Calculated properties

LDA predicts that Li7TaO6 (R3) has a calculated largest E_g near the Fermi energy of 4.442 eV and a calculated energy of the lowest unoccupied state relative to the highest occupied state of 4.442 eV.
HSE predicts that rhodium replacing magnesium (Rh_Mg) in wurtzite magnesium telluride (1 in 18) has a calculated largest E_g near the Fermi energy of 1.686 eV, a calculated energy of the lowest unoccupied state relative to the highest occupied state of 1.686 eV, a total magnetization of the cell of 3 Bohr magnetons and a max. atomic spin moment m_s of 1.831 Bohr magnetons. Experimentally, undoped MgTe (β, wurtzite, P63mc) has a band gap of 3.49 eV (direct).
HSE gives SrHfV2O8 (P-3m1) a calculated largest E_g near the Fermi energy of 4.665 eV and a calculated energy of the lowest unoccupied state relative to the highest occupied state of 4.665 eV.
HSE gives a neutral arsenic-on-aluminum antisite defect (As_Al) (site 2 of 3) in In3Ga2Al3As8 (Cm) (48-atom cell) a calculated largest E_g near the Fermi energy of 0.846 eV and a calculated energy of the lowest unoccupied state relative to the highest occupied state of 0.846 eV.
HSE gives tellurium replacing gallium (Te_Ga) in hexagonal InGaO3 (12.5% Te) (remark: doubtful: the k-mesh, or the interpolation on it, may be too coarse) a calculated largest E_g near the Fermi energy of 2.097 eV, a total magnetization of the cell of 0.500 Bohr magnetons and a max. atomic spin moment m_s of 0.208 Bohr magnetons. Experiment gives undoped InGaO3 (β-Ga2O3 type, C2/m) a band gap of 3.3 eV (approximate).
LDA predicts that LiC2O2 (C2/m) has a calculated largest E_g near the Fermi energy of 2.132 eV and a calculated energy of the lowest unoccupied state relative to the highest occupied state of 2.132 eV.
HSE gives sodium replacing lithium (Na_Li) in LiThNSe (R-3m) (1 in 8) a calculated largest E_g near the Fermi energy of 2.773 eV and a calculated energy of the lowest unoccupied state relative to the highest occupied state of 2.773 eV.
DD-r2SCANH predicts that a neutral rubidium-site vacancy (V_Rb) in RbK2Bi (Fm-3m) (32-atom cell) has a calculated largest E_g near the Fermi energy of 0.730 eV, a total magnetization of the cell of 1 Bohr magnetons and a max. atomic spin moment m_s of 0.085 Bohr magnetons.
HSE06+D3(BJ) gives Ge substituting for N in ThNAt (P4/nmm) (1 in 8) a calculated largest E_g near the Fermi energy of 1.326 eV, a calculated energy of the lowest unoccupied state relative to the highest occupied state of 0.000 eV, a total magnetization of the cell of 1 Bohr magnetons and a max. atomic spin moment m_s of 0.312 Bohr magnetons.
LDA predicts that a neutral indium-site vacancy (V_In) (site 2 of 2) in KYIn2Cl6 (R3) (30-atom cell) has a calculated largest E_g near the Fermi energy of 2.421 eV and a calculated energy of the lowest unoccupied state relative to the highest occupied state of 0.237 eV.
r2SCAN-L predicts that Cl substituting for S (site 1 of 2) in Ag2In2S3Se (C2) (1 in 12) has a calculated largest E_g near the Fermi energy of 0.534 eV and a calculated energy of the lowest unoccupied state relative to the highest occupied state of 0.000 eV.
r²SCAN predicts that a neutral Se vacancy (next to 2 Cu and 1 Se) in CsCuSe4 (P212121) (48-atom cell) has a calculated largest E_g near the Fermi energy of 0.964 eV and a calculated energy of the lowest unoccupied state relative to the highest occupied state of 0.964 eV.
r²SCAN gives a neutral lithium interstitial defect (Li_i) in cadmium pyrophosphate (Cd2P2O7) (P-1) (44-atom cell) a calculated largest E_g near the Fermi energy of 3.530 eV and a calculated energy of the lowest unoccupied state relative to the highest occupied state of 0.000 eV.
DD-r2SCANH gives a neutral Cu-on-Ta antisite in KCu2TaSe4 (Pm) (32-atom cell) a calculated largest E_g near the Fermi energy of 1.950 eV and a calculated energy of the lowest unoccupied state relative to the highest occupied state of 0.764 eV.
rVV10 gives a neutral S vacancy (site 1 of 2) in Hf3S4Se2 (P31m) (27-atom cell) a calculated largest E_g near the Fermi energy of 1.091 eV and a calculated energy of the lowest unoccupied state relative to the highest occupied state of 0.000 eV.
HSE gives tin replacing aluminum (Sn_Al) in Sr4Al6O12S (I-43m) (1 in 12) a calculated largest E_g near the Fermi energy of 2.703 eV, a calculated energy of the lowest unoccupied state relative to the highest occupied state of 0.855 eV, a total magnetization of the cell of 1 Bohr magnetons and a max. atomic spin moment m_s of 0.132 Bohr magnetons.